Calculated properties

LDA predicts that zinc-blende BeS (uniaxially strained by +2% along [110]) has an average volume per atom of 14.0 Å^3/atom.